DFT results

PbPtSe (space group P3_121)
functional: DFT (PBEsol)
magnetic moment: 0.00 Bohr magnetons per atom

Na2TlGe3Cl9 (space group P3c1)
functional: DFT (r2SCAN)
magnetic moment: 0.00 Bohr magnetons per atom